crystal, space group, system, method, remark, result
trigonal ordered Ga0.5Al0.5P, "P3m1, #156", "ε_[11-20] = -3%, uniaxial", GGA-PBEsol, -, total (electronic + ionic) dielectric constant 11
trigonal ordered PtS0.5Se1.5, "P-3m1, #164", "12% unlike-species pairs, P-3m1 ordering", MACE-MPA-0 (machine-learned potential), doubtful: it includes the strain energy of another functional's geometry, E_f -0.3 eV per atom